Simulation summary

rev-vdW-DF2 run on clean Cu(111) single-crystal surface, ordered monolayer of the phosphonic acid C2H7O3P (R-PO(OH)2 → RPO3H* + ½ H2, R = ethyl), grafting density 5.21 molecules/nm², 2 per simulation cell (remark: this kind of calculation missed its lab check) finished: SAM thickness (uncoated surface's top atom to molecules' top atom, H atoms excluded) = 5.4 Å
r²SCAN+rVV10 run on Mo_3 cluster on α-cristobalite SiO2(101) functionalized with Cl at 4.9 per nm², most stable flat-lying geometry (remark: the flat form isn't level) finished: d_min(Mo-Mo) in the cluster = 2.16 Å, shortest distance to a surface O atom = 2.71 Å, Q_Bader of the cluster = 0.22 e, net Hirshfeld spin moment of the cluster = 1.8 μB, cluster/support interaction energy with the isolated cluster kept at its adsorbed geometry (positive for attraction) = 0.81 eV
LAK on r²SCAN geometries run on InGaZnO4 (amorphous), O atom (bonded to 1 Ga and 3 Zn; 3.23 Å from the defect) at an O vacancy holding one H (charge +1; as H on metal; the missing O was bonded to 2 In, 1 Ga and 1 Zn; nearest metals In at 2.0 Å, Zn at 2.1 Å, Ga at 2.2 Å, In at 2.8 Å and Zn at 3.2 Å) (remark: such values missed their lab check; a learned potential made the glass) finished: nuclear quadrupole coupling constant C_Q of ¹⁷O = 4.30 MHz
rev-vdW-DF2//r²SCAN+rVV10 run on Cl/Si(001)-(2×1), Cl-covered everywhere but the reaction site, reaction C2H4(g) → C2H4* (addition to dangling bonds; one C atom bonds to each site) at the two atoms of one dimer (bare Ge and bare Ge), lateral cell area of 2.36 nm² (remark: r2SCAN+rVV10 missed its lab check on barriers) finished: activation barrier relative to the adsorbed state = 0.29 eV, apparent activation energy (TS relative to the separated reactants) = -0.60 eV, activation energy of the reverse reaction = 0.83 eV